DFT results

r²SCAN gives Fe<sub>2</sub>Ni<sub>3</sub>Zn (P4/mmm) an average DOS within approximately ±0.4 eV of the Fermi level of 0.548 states/eV per atom, a spin polarisation in the vicinity of the Fermi level of -45.94 % and a maximum atom-resolved spin moment of 2.934 μ_B.
PW91 gives ilmenite NaBiO3 (R-3) a heat of formation of -1.12 eV atom⁻¹.
GGA-PBE predicts that a (0001) slab of InGaO<sub>3</sub> (R-3) (14.3 Å slab) has an electron affinity χ of 4.52 eV.
PBE+D3 predicts that Zn<sub>4</sub>Sn<sub>2</sub>SiGeN<sub>8</sub> (P1) (remark: doubtful: it includes the strain energy of another functional's geometry) has a ΔH<sub>mix</sub> relative to Zn<sub>2</sub>SnSiN<sub>4</sub> (Pc) and Zn<sub>2</sub>SnGeN<sub>4</sub> (Pc) of 2.804 meV per atom.
PBE+D3(BJ) predicts that CuSb2GaTe5 (P3m1) has a lattice parameter a of 4.127 angstrom and a length of lattice vector c of 16.32 angstrom.
GGA-PBE gives a (11-20) slab of CuPt-ordered GaAs<sub>0.5</sub>Sb<sub>0.5</sub> (R3m) (4.2 Å slab) an E<sub>surf</sub> of 0.36 J m⁻².
GGA-PBE gives a (11-20) surface slab of ordered Hg<sub>0.5</sub>Cd<sub>0.5</sub>Se (~9 Å thick, outermost Se replaced by S) a nearest-neighbor distance averaged over all atoms of 2.540 angstrom and a thickness d from the bottommost to the topmost atom of 6.520 angstrom.
PET-OMat-S (machine-learned potential) gives β-AlCo a cell volume per atom of 11.6 Å³/atom.